DFT results

Crystal, Space group, Theory, Result
C30H30CoN4O10, P-1, r2SCAN+rVV10, 2p orbital population per N atom (occupied states) 2.5; VBM-referenced center of mass of the occupied N 2p partial DOS -7.98 eV; 1s orbital population per H atom (occupied states) 0.6; VBM-referenced center of mass of the occupied H 1s partial DOS -6.36 eV; 3d orbital population per Co atom (occupied states) 7.2; VBM-referenced center of mass of the occupied Co 3d partial DOS -1.73 eV
Ba2Ti3Nb4O18, P21/c, DFT-r2SCAN, energy above hull (E_hull) 0.0 meV per atom; E_coh per atom 6.71 eV atom⁻¹; ρ 5.21 g/cm3
Ca3Dy2UN6, C2/m, DFT-r2SCAN, ΔE(VB1–VB2) 0.00 eV
RhPt3Ge2, Pmc21, DFT-r2SCAN, interband imaginary permittivity ε″ at 0.5 eV 40; interband imaginary permittivity ε″ at 0.75 eV 38; interband imaginary permittivity ε″ at 1 eV 34; interband imaginary permittivity ε″ at 1.25 eV 34; interband imaginary permittivity ε″ at 1.5 eV 26; interband imaginary permittivity ε″ at 2 eV 22